DFT results

| crystal | symmetry | system | functional | remark | result |
|---|---|---|---|---|---|
| 3C-SiC | F-43m | Na on Si's site | DFT-r2SCAN | - | nearest-neighbour Na–C distance, charge state -1 2.18 Å; Na dopant offset from the lattice site at q = -1 0.07 Å; nearest-neighbour Na–C distance, charge state -2 2.18 Å; Na dopant offset from the lattice site at q = -2 0.03 Å |
| cubic diamond (C) | - | Na_{i} | DD-RSH-CAM | this charge state isn't settled | nearest-neighbour Na–C distance, charge state -1 1.73 Å |